Simulation summary

compound & space group & case & theory & remark & formation energy [eV] \\
\hline
Ca5Cu2Cd & I4/mcm & neutral Cd vacancy, 32-atom cell, from the pure elements & DFT-HSE06 & doubtful: it includes the strain energy of another functional's geometry & 1.28 \\
orthorhombic NbTa$_6$N$_7$ & Amm2, #38 & neutral N vacancy (site 4 of 4), relative to the pure elements, supercell of 28 atoms & DFT-PBEsol & - & 4.98 \\
HfTi3C2 & P-3m1 & neutral C vacancy (next to 6 Ti), 36-atom cell, from the pure elements & DFT-HSE06 & doubtful: it includes the strain energy of another functional's geometry & 3.02 \\
tetragonal Al$_2$NbTa & P4/mmm, #123 & neutral Nb vacancy, relative to the pure elements, supercell of 32 atoms & DFT-PBEsol & - & 1.89 \\
hexagonal Al$_6$Pt$_4$Ba & P-6m2, #187 & neutral antisite Al on the Pt sublattice (9-fold site), relative to the pure elements, supercell of 33 atoms & DFT-PBEsol & - & 2.90 \\
YZr2Cu9 & R-3m & neutral Cu vacancy (site 1 of 3), 36-atom cell, from the pure elements & DFT-PBEsol & - & 1.95 \\
tetragonal MnCr$_5$Si$_2$ & P-4m2, #115 & neutral antisite Si on the Cr sublattice (site 2 of 2), relative to the pure elements, supercell of 32 atoms & PET-OMat-S (machine-learned potential) & - & 0.81 \\
monoclinic GaSc$_3$N$_4$ & C2/m, #12 & neutral Ga vacancy, relative to the pure elements, supercell of 32 atoms & DFT-r2SCAN & - & 5.94 \\
Li2HgHF6 & C2/m & neutral Li vacancy, 30-atom cell, from the pure elements & PET-MAD-S 1.6 (machine-learned potential) & - & 6.48 \\
monoclinic Mn$_3$TeO$_8$ & P2, #3 & neutral O vacancy (site 4 of 4), relative to the pure elements, supercell of 24 atoms & DFT-PBEsol & - & 2.91 \\
orthorhombic NiTeO$_4$ & Imma, #74 & neutral O vacancy (next to 1 Ni and 2 Te), relative to the pure elements, supercell of 24 atoms & r2SCAN+rVV10 & not the ground state; doubtful: it includes the strain energy of another functional's geometry & 2.84 \\
orthorhombic FeNa$_2$Se$_2$ & Ibam, #72 & neutral native Fe interstitial, relative to the pure elements, supercell of 30 atoms & DFT-PBEsol & not the ground state & 2.09 \\
Al4NAs3 & C2 & neutral As vacancy (site 2 of 2), 48-atom cell, from the pure elements & DFT (LDA) & doubtful: it includes the strain energy of another functional's geometry & 1.48 \\
tetragonal GaInP$_2$ & P-4m2, #115 & neutral antisite P on the In sublattice (site 1 of 2), relative to the pure elements, supercell of 32 atoms & SevenNet-l3i5 (machine-learned potential) & doubtful: the cell, or its vacuum, may be too small for this result & 1.35 \\
tetragonal Ga$_6$PAs$_5$ & P-4m2, #115 & neutral antisite Ga on the As sublattice (site 3 of 3), relative to the pure elements, supercell of 24 atoms & DFT-r2SCAN & - & 2.29 \\
hexagonal Al$_2$Pt$_3$Sc & P6$_3$/mmc, #194 & neutral antisite Sc on the Al sublattice, relative to the pure elements, supercell of 48 atoms & DFT-r2SCAN & - & 0.13 \\
tetragonal RuLaGe$_3$ & I4mm, #107 & neutral Ge vacancy (6-fold site), relative to the pure elements, supercell of 25 atoms & DFT-r2SCAN & - & 2.40 \\
Ge10Si3C3 & P3m1 & neutral Si vacancy (next to 4 Ge), 48-atom cell, from the pure elements & PET-MAD-S 1.6 (machine-learned potential) & doubtful: a label or description may not fit the structure that was computed & 0.81 \\
tetragonal RuMnLaP$_2$ & I-4m2, #119 & neutral native P interstitial, relative to the pure elements, supercell of 25 atoms & SevenNet-l3i5 (machine-learned potential) & - & 1.19 \\
CsTe2O6 & Fd-3m & neutral N interstitial, 36-atom cell, from the pure elements & DFT-r2SCAN & doubtful & 2.93 \\
trigonal VBaAsO$_6$ & P312, #149 & neutral O vacancy, relative to the pure elements, supercell of 27 atoms & DFT-r2SCAN & doubtful & 2.20 \\
InGa3Se3S & - & neutral Se vacancy (next to 3 Ga) in a sheet, 48-atom cell, from the pure elements & PET-OMAD-S (machine-learned potential) & - & 2.75 \\
monoclinic Zr$_7$C$_3$N$_4$ & Cm, #8 & neutral Zr vacancy (site 1 of 7), relative to the pure elements, supercell of 42 atoms & DFT-r2SCAN & - & 5.98 \\
orthorhombic Mo$_3$W$_4$Ta & Pmmm, #47 & neutral W vacancy (next to 4 Mo and 4 Ta), relative to the pure elements, supercell of 32 atoms & DFT-HSE06 & doubtful: it includes the strain energy of another functional's geometry & 3.92 \\
tetragonal Ti$_2$Sr$_2$O$_5$ & P4/mmm, #123 & neutral native Sr interstitial, relative to the pure elements, supercell of 36 atoms & DFT-HSE06 & doubtful: it includes the strain energy of another functional's geometry & 8.40 \\
trigonal MoTi$_2$Ba$_3$O$_9$ & P-3m1, #164 & neutral O vacancy (next to 1 Mo and 1 Ti), relative to the pure elements, supercell of 30 atoms & mBEEF & doubtful: it includes the strain energy of another functional's geometry & 6.01 \\
tetragonal Hg$_6$CdBeSe$_8$ & P-42m, #111 & neutral Hg vacancy (site 3 of 3), relative to the pure elements, supercell of 32 atoms & DFT-HSE06 & doubtful: it includes the strain energy of another functional's geometry & 2.60 \\
orthorhombic CuScB & Cmcm, #63 & neutral Sc vacancy, relative to the pure elements, supercell of 30 atoms & MS-B86bl & doubtful: it includes the strain energy of another functional's geometry & 4.07 \\
tetragonal Ga$_4$Zn$_3$PdBa$_2$ & P-4m2, #115 & neutral antisite Pd on the Zn sublattice (4-fold site), relative to the pure elements, supercell of 30 atoms & PET-MAD-S 1.6 (machine-learned potential) & - & -0.82 \\
monoclinic Zn$_7$MgO$_8$ & C2/m, #12 & neutral O vacancy (site 2 of 4), relative to the pure elements, supercell of 48 atoms & SevenNet-l3i5 (machine-learned potential) & - & 4.28 \\
Sb4Se3 & R-3m & neutral H interstitial, 28-atom cell, Se-rich & DFT (LDA) & doubtful: it includes the strain energy of another functional's geometry & 0.70 \\
monoclinic HgAg$_2$SiSe$_2$Te$_2$ & C2, #5 & neutral antisite Se on the Si sublattice, relative to the pure elements, supercell of 32 atoms & DFT-r2SCAN & - & 2.20 \\